r2SCAN+rVV10 gives the (101) surface of Ag2ZnSnS4 (Pc) a surface energy per unit area of 0.6 J m⁻².
r2SCAN predicts that CuHgBe2AlTe5 (C222) has an enthalpy of formation of -0.4 eV per atom.
r2SCAN gives a Sc$_5$Hf$_2$Ta$_3$Os$_{10}$(152) slab (Immm, #71) a work function φ of 4.5 eV.
r2SCAN predicts that a Sc$_2$GaSi$_2$(110) slab (P4/mbm, #127) has a surface energy per unit area of 1.2 J m⁻².
r2SCAN gives a Zr$_6$In$_2$C(101) slab (Fm$\bar{3}$m, #225) a work function φ of 4.0 eV.
HSE06 gives Cu$_2$Si$_2$O$_5$ (Ccc2, #37) an enthalpy of formation of -2.1 eV per atom.
r2SCAN+rVV10 predicts that WAsPSe$_2$ (P3m1, #156) has a calculated E$_g$^dir of 1.49 eV.
r2SCAN predicts that Zn(OH)F (Cmc21) has a bulk modulus of 75 GPa.
r2SCAN predicts that Ru8B3 (P63/mmc) (slab: large) (remark: −0.62 eV on another face) has a r²SCAN adsorption energy difference ΔE_N* − ΔE_O* of -0.33 eV.
r2SCAN predicts that La2ThTe5 (Pnma) has a net magnetic moment μ of 0.0 μB per atom.
r2SCAN gives ScRhSe (F$\bar{4}$3m, #216) a cell volume per atom of 18 Å³/atom.
r2SCAN gives Ba$_2$CaMoO$_6$ (Fm$\bar{3}$m, #225) a calculated energy gap of 2.5 eV.
PBEsol, at the ground state's structure predicts that Y$_2$SiO$_4$S (Pbcm, #57) has an estimated energy separation from the Ce³⁺ 5d state to the conduction band minimum of 0.65 eV.
r2SCAN predicts that Sc$_8$InSe$_6$S$_6$ (Pm, #6) has a theoretical density of 3.89 g/cc, a formation energy with respect to competing phases of 32 meV/atom, a cohesive energy of 5.17 eV per atom and a DOS(E$_F$) of 0.19 per eV per atom.
r2SCAN predicts that Fe$_7$N$_2$ (C222$_1$, #20) has a net magnetic moment μ of 0.0 μB per atom.
Measurements on GeS2 (amorphous) find an optical gap of 3.07 eV (298 K, Tauc gap). HSE06 gives orthorhombic GeS$_2$ a calculated E$_g$^dir of 3.61 eV and a bandgap calculated with spin–orbit coupling (SOC) of 3.52 eV.